{"compound": "CdZnW2O8", "space_group": "P2", "system": "neutral O vacancy (site 1 of 4), 24-atom cell, from the pure elements", "method": "DFT (PBE)", "remark": "doubtful: it includes the strain energy of another functional's geometry", "formation energy [eV]": 3.8}
{"compound": "HfTiO4", "space_group": "C2/m", "system": "neutral O vacancy (site 1 of 4), 36-atom cell, from the pure elements", "method": "DFT (PBE)", "formation energy [eV]": 6.1}